Simulation summary

1. γ′-Fe4C, under biaxial strain of +1% in the (001) plane: PBE net moment 1.62 μB per atom
2. Ni in Fm-3m: SCAN net moment 0.74 μB per atom [experiment: saturation moment per atom = 0.604 μB (fcc, 0 K)]
3. Cr2Ta3C in P4132: PBE net moment 0.00 μB per atom
4. Mn6Fe3GeSi2 in P-3m1, under biaxial strain of -2.25% in the (0001) plane, other dimensions fixed: WC net moment 0.54 μB per atom
5. siderite (FeCO3) in R-3c, +1.6% biaxial strain in the (0001) plane, other dimensions held: LAK net moment 0.80 μB per atom
6. Cu3Co2 in R-3m, under biaxial strain of +3% in the (0001) plane, other dimensions fixed: PBEsol net moment 0.63 μB per atom
7. FeCo9 in P-6m2, at 3 GPa: PBE net moment 1.65 μB per atom
8. YVSe4 in P-6m2: LDA net moment 0.15 μB per atom